Calculated properties

Calculations on Ca3Co8B6 in Fmmm with r²SCAN yield a theoretical energy band gap of 0.00 eV.